DFT results

formula & symmetry & theory & remark & E_f [eV/atom] \\
\hline
GaIn2N3 & Cmc2_1 & optB86b-vdW & doubtful: it includes the strain energy of another functional's geometry & -0.20 \\
Al2As10Ga3In5 & Pm & PET-OMat-S (machine-learned potential) & - & -0.29 \\